| Compound | Space group | System | Functional | Remark | Formation energy [eV/atom] |
|---|---|---|---|---|---|
| GePoTe | P21/m | - | HSE06 | doubtful: it includes the strain energy of another functional's geometry | 0.09 |
| BeAu2SiTe4 | I-42m | - | HSE06 | doubtful: it includes the strain energy of another functional's geometry | -0.12 |
| Pb4HgS5 | R-3m | - | SOGGA11 | doubtful: it includes the strain energy of another functional's geometry | -0.35 |
| PbSiAs2 | I-42d | - | LAK | - | 0.01 |
| Nb3Ru4Al | R-3m | - | PBEsol | - | -0.40 |
| ZrHfPd2Si4 | Pm | - | PBEsol | - | -0.57 |
| RbAg3Cl6 | Cmmm | - | OFR2 | doubtful: it includes the strain energy of another functional's geometry | -0.84 |
| PuGaSn | P6/mmm | - | SevenNet-0 (machine-learned potential) | - | -0.38 |
| TiSn2NbTe8 | P3m1 | - | rVV10 | - | -0.25 |
| CaIn2Sb | P4/mmm | - | SevenNet-l3i5 (machine-learned potential) | - | -0.44 |
| K5Co2S4Br | I4mm | - | PET-OMat-S (machine-learned potential) | - | -0.92 |
| Nb3AlN2 | P63/mmc | - | LDA | doubtful: it includes the strain energy of another functional's geometry | -1.07 |
| FeCo3Pt3 | Cm | - | PBEsol | - | -0.06 |
| NiAuAgIn | F-43m | - | BLYP | - | 0.04 |
| W2Hf2C3 | C2/m | - | PBEsol | - | -0.60 |
| Li2TeCl6 | P-31m | P-31m site ordering, fraction of unlike pairs = 33% | r2SCAN+D3(BJ) | - | -0.98 |
| Cd4Mn6TeS3Se6 | Pm | spins ferromagnetic | r2SCAN | - | -0.83 |
| ordered In0.5Sc0.5N | P-3m1 | P-3m1 site ordering, fraction of unlike pairs = 25% | AM05 | doubtful: it includes the strain energy of another functional's geometry | -0.83 |
| YSiGe | P-6m2 | P-6m2 site ordering, fraction of unlike pairs = 33% | PET-OMat-S (machine-learned potential) | - | -0.49 |
| Cr3Se4 | R-3 | - | SevenNet-0 (machine-learned potential) | - | -0.48 |
| Pb2CdSnSe4 | Cmmm | - | rMS-RPBEl | doubtful: it includes the strain energy of another functional's geometry | -0.39 |
| NbSn2S4Se2 | P3m1 | - | rev-vdW-DF2 | - | -0.43 |
| Sn2GeSe6 | R-3 | - | LDA | doubtful: it includes the strain energy of another functional's geometry | -0.26 |
| NiAuCu3In | P3m1 | - | HSE06 | - | 0.00 |